Crystal	Space group	System	Theory	Remark	IP [eV]	experimental value
monoclinic Mg3Ta2O8	C2/c, #15	(001) surface plane, terminated by half a plane of Mg over 2 O, from the bulk band edges	DFT (r2SCAN)	-	7.6	-
monoclinic C8H16FeN4Na2O4S2	P2_1/c, #14	(001) surface plane, terminated by 2 H (out of CH2) over C (out of CH2), H, H, HN, H, H, CO, C, S, HO, N, C, Na2Fe, C, N, HO, S, C, CO, H, H, HN, H, H, CH2, CH2 and H, from the bulk band edges	hybrid DFT (HSE06)	-	5.9	-
hexagonal ZnS (zinc sulfide)	P6_3mc, #186	(10-10) surface plane, terminated by Zn5S5 over Zn6S6, from the bulk band edges	hybrid DFT (HSE06)	-	7.0	ZnS (phase not stated): ionisation energy = 7.6 eV
monoclinic Sr2InTaO6	C2/m, #12	(001) surface plane, terminated by half a plane of In over O, from the bulk band edges	DFT (r2SCAN)	-	4.8	-
monoclinic ZnBeSe2	Cm, #8	(30-1) surface plane, terminated by Zn2Be2Se3 over Se, from the bulk band edges	hybrid DFT (HSE06)	-	6.3	-
rhombohedral Co2Sn3Te3	R-3, #148	(11-20) surface plane, terminated by half a plane of Te over Sn3Te2, from the bulk band edges	DFT (r2SCAN)	-	4.7	-
Sr3MgGe2	Ibam	(010) surface, ending in Sr over Ge, from the bulk band edges	DFT (r2SCAN)	-	2.4	-
LiErSe2	R-3m	(10-17) surface, ending in half a plane of Li over Se, from the bulk band edges	hybrid DFT (HSE06)	4f levels left out	5.5	-
BaSm2CoO5	Immm	(013) surface, ending in O over O and Sm, from the bulk band edges	hybrid DFT (HSE06)	4f levels left out	4.5	-
orthorhombic BaSiO3 (barium metasilicate)	P2_12_12_1, #19	(100) surface plane, terminated by SiO over Ba2O4, from the bulk band edges	hybrid DFT (HSE06)	-	7.0	-
Ba3TiS5	I4/mcm	(110) surface, ending in Ba over 2 S, from the bulk band edges	hybrid DFT (HSE06)	-	4.8	-
monoclinic La2Zr2O7 (lanthanum zirconate)	C2/m, #12	(110) surface plane, terminated by O over O and La, from the bulk band edges	DFT (r2SCAN)	-	6.7	-
Mg2PdO4	Cmmm	(010) surface, ending in O over 2 Mg, from the bulk band edges	DFT (r2SCAN)	-	5.7	-
BiOS	I4/mmm	(101) surface, ending in Bi over O, from the bulk band edges	r²SCAN+rVV10	-	4.2	-
parawollastonite (calcium metasilicate)	-	(001) surface plane, terminated by O over Ca and SiO, from the bulk band edges	DFT (r2SCAN)	-	6.6	-
rhombohedral CaZn3(CO3)4	R32, #155	(11-23) surface plane, terminated by half a plane of O over C (out of ZnC2), Ca, half a plane of O, O, O, half a plane of Zn, C, 2 O, 2 O (out of 3 O) and ZnC2, from the bulk band edges	hybrid DFT (HSE06)	-	7.4	-
orthorhombic InSe (indium monoselenide)	Pnnm, #58	(110) surface plane, terminated by Se over Se and In, from the bulk band edges	r²SCAN+rVV10	-	5.6	-
B-tantalum pentoxide	-	(001) surface plane, terminated by O over O, from the bulk band edges	hybrid DFT (HSE06)	-	9.1	-
orthorhombic SrAl2Te2Se2	Cccm, #66	(011) surface plane, terminated by TeSe over SrAl2, from the bulk band edges	hybrid DFT (HSE06)	-	6.2	-
orthorhombic YScO3 (yttrium scandate)	Ibca, #73	(011) surface plane, terminated by Y2Sc2O6 over O, from the bulk band edges	hybrid DFT (HSE06)	-	5.9	-
orthorhombic ZnNi4O5	Immm, #71	(010) surface plane, terminated by ZnNi4O5 over ZnNi4O5, from the bulk band edges	hybrid DFT (HSE06)	-	5.6	-
orthorhombic dysprosium orthoferrite	-	(001) surface plane, terminated by 2 O over O, from the bulk band edges	hybrid DFT (HSE06)	4f levels left out	6.6	-
monoclinic Sr2FeRuO6	C2/m, #12	(20-1) surface plane, terminated by half a plane of Fe over O, from the bulk band edges	r²SCAN+U	-	4.1	-
tetragonal CrGeSbO6	P4_2nm, #102	(110) surface plane, terminated by 3 O over Cr2Ge2Sb2O6, from the bulk band edges	r²SCAN+U	-	7.7	-
MnF3	C2/c	(11-1) surface, ending in F over 2 F, from the bulk band edges	r²SCAN+U	-	8.3	-
cubic Cd7ZnTe8	F-43m, #216	(110) surface plane, terminated by Te over half a plane of Cd4Te2 and Cd3ZnTe4, from the bulk band edges	r²SCAN+rVV10	-	5.6	-
In4Te3	Pnnm	(010) surface, ending in Te over In, In and Te, from the bulk band edges	r²SCAN+rVV10	-	4.5	-
BiF3	Pnma	(001) surface, ending in F (out of 3 F) over 2 F (out of 3 F) and Bi, from the bulk band edges	DFT (r2SCAN)	-	8.2	-
triclinic Sr4PtZr3O12	P-1, #2	(010) surface plane, terminated by O over O and SrO, from the bulk band edges	hybrid DFT (HSE06)	-	6.6	-
Ag2ZnSnS4	I-42m	(101) surface, ending in Ag over S, from the bulk band edges	DFT (r2SCAN)	-	6.0	-
triclinic AuSnF6	P-1, #2	(010) surface plane, terminated by F over F and F, from the bulk band edges	r²SCAN+rVV10	-	8.6	-
monoclinic BaLaBS4	P2_1/m, #11	(001) surface plane, terminated by Ba over S, from the bulk band edges	hybrid DFT (HSE06)	-	4.0	-